Simulation summary

crystal; symmetry; theory; volume [A^3/atom]
tetragonal HfNbRuZn; I4/mmm; BEEF-vdW; 17.0